Calculated properties

- rock-salt ScSe, +1.5% equibiaxial strain in (110), other strain components zero: DFT-HSE06 density of states within about 0.2 eV of the Fermi energy 0.500 states/eV per atom, mean Fermi velocity ⟨vF⟩ 8.064 10⁵ m/s, elastic strain energy 5.865 meV per atom, average in-plane stress (tensile positive) 2.897 GPa
- tetragonal Au4In3 intermetallic in I4/mmm: DFT-PBEsol density of states within about 0.2 eV of the Fermi energy 0.282 states/eV per atom
- trigonal calcium yttrium cobalt germanide (CaYCo2Ge2) in P-3m1: DFT-HSE06 density of states within about 0.2 eV of the Fermi energy 0.665 states/eV per atom, modulus of rigidity (Hill average) 39.55 GPa, E_VRH 102.9 GPa, C11 166.3 GPa, C12 74.72 GPa, C13 64.70 GPa
- tetragonal RhPt2Zn intermetallic in I-4m2: rev-vdW-DF2 density of states within about 0.2 eV of the Fermi energy 1.271 states/eV per atom, mean Fermi velocity ⟨vF⟩ 2.062 10⁵ m/s